{"compound": "TaMoN", "space_group": "P4/nmm", "system": "(1 1 0) surface, 4.3 Å film", "method": "HSE06", "WF [eV]": 3.79}
{"compound": "Lu2TlF7", "space_group": "Cmmm", "system": "(1 0 0) surface, 10.3 Å film", "method": "HSE06", "mean distance to the closest neighbouring atom [Å]": 2.225, "geometric slab thickness excluding atomic radii [Å]": 9.755, "minimum nearest-neighbour distance [Å]": 2.073}